DFT results

formula & case & theory & shortest Cl-Rh distance (adsorbate Cl, surface Rh) [Å] \\
\hline
further Cl atom added to Rh(111) with an existing Cl coverage of 6.0 atoms nm⁻² & 1.01 nm² cell & rev-vdW-DF2 & 2.37 \\